Computed values

compound; space group; case; method; remark; result
C1 Ti1 V1; P4/nmm; -; r²SCAN; -; formation energy -0.7 eV/atom
Ba1 Cu1 In1 Sn2; Imm2; -; r²SCAN; -; theoretical band gap 0.0 eV
O2 Pb3 Y6; I4/mmm; -; DFT-LDA; -; bulk modulus 83 GPa
ZrSnPt6; Fm-3m; -; GGA-PBEsol; -; bulk modulus 240 GPa
TiW2Ga; P4/mmm; -; AM05; -; "density of states within about 0.2 eV of the Fermi level 0.519 states/eV per atom; mean Fermi velocity 4.934 10⁵ m/s"
Ba1 Bi2 O4; C2/m; -; r²SCAN; -; mean distance from the Ba site to its 6 nearest neighbours 2.681 Å
O3 Sn2; R-3; (0001) in-plane biaxial strain of -1.2%; r²SCAN+rVV10; -; theoretical band gap 2.6 eV
Al2 Se1 Si1; I-42d; -; GGA-PBEsol; -; electron effective mass 0.35 m_e
Zr4Te3S; Pm; -; MACE-MPA-0 (machine-learned potential); doubtful: the cell and its end members may not have kept one structure; energy of mixing from ZrTe and ZrS in the Pnma structure 81.82 meV/atom
h-BN; P63/mmc; +2.4% shear strain between [11-20] and [0001]; rVV10; -; "energy relative to the unstrained cell 0.085 meV/atom; shear stress 0.115 GPa"
ordered W0.5Mo0.5Si2; P4/nmm; -; HSE03; -; theoretical band gap 0.0 eV
Ag1 Mg1 Sr2; Amm2; -; HSE; -; bulk modulus 22 GPa
As1 Lu1 S1 Se3; P1; -; GGA-PBEsol; -; theoretical band gap 0.0 eV
half-Heusler YPdSb; F-43m; (001) in-plane biaxial strain of -1.2%; SevenNet-l3i5 (machine-learned potential); -; volume 24 Å³/atom
Ca6 Se8 Zr1; Fm-3m; (111) in-plane biaxial strain of +2.4%; r²SCAN; -; static dielectric constant 13
Zn5S3SeTe; Imm2; -; r²SCAN; -; "lowest optical phonon at the zone centre (negative if imaginary) 50.31 cm⁻¹; mean lattice thermal conductivity at 300 K 12.20 W/(m K); mean lattice thermal conductivity at 300 K with a single isotope of each element 12.74 W/(m K)"